Computed values

PBE predicts that NiNaTlF₄ in I4mm (remark: doubtful: it includes the strain energy of another functional's geometry) has a heat of formation of -1.93 eV atom⁻¹.